TiMnCo4 [F-43m] / r²SCAN (remark: doubtful) / DOS within ~0.2 eV of E_F 0.863 states/eV per atom / spin polarization near the Fermi level -55.60 % / largest atomic spin magnetic moment 3.518 μB